Crystal, Space group, Method, Modulus of rigidity (G) [GPa], Elastic modulus [GPa]
B2 Hf3 O1, P3m1, r²SCAN, 117, 294
Ca1 Cl1 Mn1 N1, Pmmn, r²SCAN, 32, 76